Calculated properties

TaN (space group Fm-3m, no. 225); r²SCAN; Bader charge of Ta (on the site beside 6 N): 1.91 e; Bader charge of N (on the site beside 6 Ta): -1.91 e